DFT results

Within r²SCAN, the (001) surface of Hf2Au (I4/mmm) (11.5 Å film) (remark: doubtful: it includes the strain energy of another functional's geometry) is found to have an E_surf of 3.02 J m⁻².

Within LDA, a neutral C vacancy defect (site 1 of 5) in Si₆C₅Ge (P1) (24 atoms per supercell) is found to have a DOS near EF (about ±0.4 eV) of 0.087 states/eV per atom.

the (110) zinc-blende cadmium sulfide surface (10.3 Å thin film) was studied in PBEsol, where its E_surf equals 0.44 J m⁻².

A sheet of iron(II) sulfide (FeS) (P4/nmm) (2 layers thick) was studied in rev-vdW-DF2 (remark: doubtful), where its vacuum work function equals 5.05 eV.